Computed values

Calculations on the reaction B-N + HF → B-F + H-N of one molecule with one B-N bond in a-SiBCN (8 at.% H, Si<sub>28</sub>B<sub>24</sub>N<sub>54</sub>C<sub>8</sub>H<sub>10</sub> supercell) (at one 1.46 Å bond picked as typical, with the attacked B bonded to 3 N, and the leaving N to 1 B and 2 Si at angles of 81° and 83° to the bond, in the product) with r2SCAN+rVV10 (remark: the glass is a bond-switching model; other bonds change too) yield a Bader charge of the attacked B of 2.33 e, a Bader charge of the leaving N of -2.06 e, a Bader charge of the molecule's F of -0.87 e and a Bader charge of the transferred H of 0.49 e.